{"formula": "Bi2Po2Te", "sg": "R-3m", "case": "temperature: 300", "xc": "a constant relaxation time in r2SCAN with spin-orbit coupling", "Seebeck coefficient S at 300 K and zero doping [uV/K]": 105}
{"formula": "rhombohedral Zn2AuInO4", "sg": "#160", "case": "temperature: 300", "xc": "a constant relaxation time in r2SCAN with spin-orbit coupling", "Seebeck coefficient S at 300 K and zero doping [uV/K]": 14}